DFT results

Crystal, Symmetry, Case, Method, Result
IrCu2O5, C2/c, "(20-1) slab, outermost layer O, subsurface O and Cu and, on the other side, outermost layer 2 O, subsurface O and Cu", DFT-r2SCAN, surface energy γ̄ (mean of top and bottom surfaces) 0.93 J m⁻²; directionally averaged mean tensile surface stress f -0.1 N/m
CuMnCrO4, Imma, "(001) surface, ending in Cu over 2 O and, on the other side, ending in Mn2O4 over Cu", DFT-r2SCAN, surface energy γ̄ (mean of top and bottom surfaces) 1.30 J m⁻²; directionally averaged mean tensile surface stress f -0.7 N/m
tetragonal RuNb, -, "(001) slab, outermost layer Nb, subsurface Ru and, on the other side, outermost layer Ru, subsurface Nb", DFT-r2SCAN, surface energy γ̄ (mean of top and bottom surfaces) 2.52 J m⁻²; directionally averaged mean tensile surface stress f 2.6 N/m
Ga4PdIr3Ca2, P-4m2, "(101) slab, outermost layer half a layer of Ca, subsurface PdGa and, on the other side, outermost layer half a layer of Ca, subsurface IrGa", DFT-r2SCAN, surface energy γ̄ (mean of top and bottom surfaces) 1.33 J m⁻²; directionally averaged mean tensile surface stress f 1.0 N/m
SnIn2ZnAs4, I-42m, "(101) slab, outermost layer half a layer of Zn, subsurface As", r2SCAN+rVV10, surface energy γ̄ (mean of top and bottom surfaces) 0.90 J m⁻²; E − E_VBM of occupied surface states 0.40 eV; directionally averaged mean tensile surface stress f 0.2 N/m
Mg4Te3Se, P-4m2, "(100) slab, outermost layer Mg2TeSe, subsurface Mg2Te2 and, on the other side, outermost layer Mg2Te2, subsurface Mg2TeSe", r2SCAN+rVV10, surface energy γ̄ (mean of top and bottom surfaces) 0.49 J m⁻²; directionally averaged mean tensile surface stress f 0.2 N/m
Al2Fe5Si, I4/mmm, "(001) slab, outermost layer 2 Fe, subsurface FeSi and, on the other side, outermost layer 2 Al, subsurface 2 Fe", DFT-r2SCAN, surface energy γ̄ (mean of top and bottom surfaces) 2.18 J m⁻²; directionally averaged mean tensile surface stress f 2.8 N/m
C12H8Hg2I4N6, P-1, "(11-1) surface, ending in I (out of HgNI) over Hg (out of HgNI), I, H (out of CH3), CH2 (out of CH3) and 2 C and, on the other side, ending in H (out of CH3) over CH2 (out of CH3), 2 C, CN, CH, NI (out of HgNI), C, N, N, C, HgN (out of HgNI) and I", r2SCAN+rVV10, surface energy γ̄ (mean of top and bottom surfaces) 0.20 J m⁻²; directionally averaged mean tensile surface stress f 0.1 N/m
Ni3S2, R32, "(01-12) surface, ending in Ni over 2 S and, on the other side, ending in Ni over Ni and 2 S", DFT-r2SCAN, surface energy γ̄ (mean of top and bottom surfaces) 1.09 J m⁻²; directionally averaged mean tensile surface stress f 0.7 N/m
Y8Si11, Imm2, "(011) surface, ending in Si over Si and, on the other side, ending in Si over Y", DFT-r2SCAN, surface energy γ̄ (mean of top and bottom surfaces) 1.14 J m⁻²; directionally averaged mean tensile surface stress f 1.7 N/m
Zn5Zr4Hf, P4/mmm, "(100) slab, outermost layer HfZr4, subsurface 5 Zn and, on the other side, outermost layer 5 Zn, subsurface HfZr4", DFT-r2SCAN, surface energy γ̄ (mean of top and bottom surfaces) 2.07 J m⁻²; directionally averaged mean tensile surface stress f 2.8 N/m
DyPS4, I41/acd, "(112) surface, ending in S over half a plane of S and S", DFT-r2SCAN, surface energy γ̄ (mean of top and bottom surfaces) 0.27 J m⁻²; directionally averaged mean tensile surface stress f 0.1 N/m
6H-perovskite Ir2NiBa3O9, -, "(0001) slab, outermost layer Ni, subsurface BaO3 and, on the other side, outermost layer BaO3, subsurface Ir", DFT-r2SCAN, surface energy γ̄ (mean of top and bottom surfaces) 0.85 J m⁻²; directionally averaged mean tensile surface stress f -0.8 N/m
InSc2Se4, Cmcm, "(001) slab, outermost layer Se, subsurface Sc and, on the other side, outermost layer InSe, subsurface Se", DFT-r2SCAN, surface energy γ̄ (mean of top and bottom surfaces) 0.32 J m⁻²; directionally averaged mean tensile surface stress f -0.5 N/m
Pd5B2, C2/c, "(110) slab, outermost layer PdB, subsurface Pd and, on the other side, outermost layer 2 Pd, subsurface PdB", DFT-r2SCAN, surface energy γ̄ (mean of top and bottom surfaces) 1.72 J m⁻²; directionally averaged mean tensile surface stress f 1.1 N/m
BiSnCoLa4, Cmcm, "(110) slab, outermost layer half a layer of Co, subsurface Sn and, on the other side, outermost layer half a layer of Co, subsurface Bi", DFT-r2SCAN, surface energy γ̄ (mean of top and bottom surfaces) 0.78 J m⁻²; directionally averaged mean tensile surface stress f 0.5 N/m
Y3Co2Ge4, C2/m, "(001) surface, ending in half a plane of Ge over Y", DFT-r2SCAN, surface energy γ̄ (mean of top and bottom surfaces) 1.23 J m⁻²; directionally averaged mean tensile surface stress f 1.5 N/m
Nb5Ge, Cmmm, "(010) slab, outermost layer NbGe, subsurface Nb and, on the other side, outermost layer Nb, subsurface Nb and Nb", DFT-r2SCAN, surface energy γ̄ (mean of top and bottom surfaces) 1.85 J m⁻²; directionally averaged mean tensile surface stress f 3.4 N/m
CaCo3Si2, P6/mmm, "(10-10) surface, ending in Si over 2 Co and, on the other side, ending in CaCo over Si", DFT-r2SCAN, surface energy γ̄ (mean of top and bottom surfaces) 1.95 J m⁻²; directionally averaged mean tensile surface stress f 0.7 N/m
Bi6LaCa, P4/mmm, "(001) slab, outermost layer CaBi, subsurface 2 Bi and, on the other side, outermost layer 2 Bi, subsurface LaBi", r2SCAN+rVV10, surface energy γ̄ (mean of top and bottom surfaces) 0.64 J m⁻²; directionally averaged mean tensile surface stress f 0.9 N/m
AlInCu2Se4, I-4, "(102) slab, outermost layer Se, subsurface Cu2InAlSe2", DFT-r2SCAN, surface energy γ̄ (mean of top and bottom surfaces) 0.49 J m⁻²; E − E_VBM of occupied surface states 0.17 eV; directionally averaged mean tensile surface stress f 0.4 N/m
Co3V, Pm-3m, "(110) slab, outermost layer VCo, subsurface 2 Co and, on the other side, outermost layer 2 Co, subsurface VCo", DFT-r2SCAN, surface energy γ̄ (mean of top and bottom surfaces) 2.83 J m⁻²; directionally averaged mean tensile surface stress f 0.6 N/m
C15 GdFe2, Fd-3m, "(110) surface, ending in GdFe over Fe and, on the other side, ending in Fe over GdFe", DFT-r2SCAN, surface energy γ̄ (mean of top and bottom surfaces) 1.61 J m⁻²; directionally averaged mean tensile surface stress f 0.8 N/m
Sn5Rh3La2, Ibam, "(110) slab, outermost layer Sn, subsurface 2 Rh and, on the other side, outermost layer La, subsurface 2 Sn", DFT-r2SCAN, surface energy γ̄ (mean of top and bottom surfaces) 1.14 J m⁻²; directionally averaged mean tensile surface stress f 0.8 N/m
Sn2Cu4Sr, I4/mcm, "(110) slab, outermost layer 2 Sr, subsurface Sn and, on the other side, outermost layer Sn, subsurface 2 Cu", DFT-r2SCAN, surface energy γ̄ (mean of top and bottom surfaces) 1.04 J m⁻²; directionally averaged mean tensile surface stress f 0.1 N/m
Ba2NO6H3, P-62m, "(10-11) slab, outermost layer half a layer of OH, subsurface Ba", DFT-r2SCAN, surface energy γ̄ (mean of top and bottom surfaces) 0.46 J m⁻²; directionally averaged mean tensile surface stress f 0.2 N/m
Hf2NbIn, P4/mmm, "(100) surface, ending in 2 Hf over NbIn and, on the other side, ending in NbIn over 2 Hf", DFT-r2SCAN, surface energy γ̄ (mean of top and bottom surfaces) 2.01 J m⁻²; directionally averaged mean tensile surface stress f 1.2 N/m
CuMn2O4, I41/amd, "(001) surface, ending in half a plane of Cu over 2 O", DFT-r2SCAN, surface energy γ̄ (mean of top and bottom surfaces) 0.74 J m⁻²; directionally averaged mean tensile surface stress f 3.1 N/m
TaV4W, F-43m, "(111) surface, ending in W over V and, on the other side, ending in 3 V over Ta", DFT-r2SCAN, surface energy γ̄ (mean of top and bottom surfaces) 3.36 J m⁻²; directionally averaged mean tensile surface stress f 2.8 N/m
NiAs-type VP, P63/mmc, "(10-11) slab, outermost layer V, subsurface P and, on the other side, outermost layer P, subsurface V", DFT-r2SCAN, surface energy γ̄ (mean of top and bottom surfaces) 2.03 J m⁻²; directionally averaged mean tensile surface stress f 0.6 N/m
InAl2Sb3, Cc, "(021) surface, ending in half a plane of In over Sb", r2SCAN+rVV10, surface energy γ̄ (mean of top and bottom surfaces) 0.83 J m⁻²; directionally averaged mean tensile surface stress f 0.7 N/m
ThAu2, P6/mmm, "(0001) surface, ending in Th over 2 Au and, on the other side, ending in 2 Au over Th", DFT-r2SCAN, surface energy γ̄ (mean of top and bottom surfaces) 1.25 J m⁻²; directionally averaged mean tensile surface stress f 0.0 N/m